Computed values

B2Mg3MnO8 [Pmc2_1]; PBE+U; heat of formation -2.79 eV per atom
BiSb3Se2Te4 [Cm], +0.8% (001) biaxial strain; DFT-PBEsol; unit cell dimension a 20.24 Å; b 4.240 Å; lattice parameter c 7.234 Å; mass density 6.692 g/cm3; ⟨d_NN⟩ 2.953 Å; shortest Se–neighbor distance in the first coordination shell 2.821 Å